r²SCAN+rVV10 predicts that SnOF2 [C2/c] has an average volume per atom of 13.1 Å³ per atom.
r²SCAN+U, at the ground state's structure gives CaGd2Mg2Si3O12 [I41/acd] a Ce(III) 5d level depth below EC (est.) of 0.43 eV.
DFT-HSE06 predicts that α-tetraphosphorus tetrasulfide has a calculated band-gap energy of 2.89 eV.
DFT-PBEsol gives Cu7Al2O10 [C2/m] a formation energy of -1.21 eV/atom.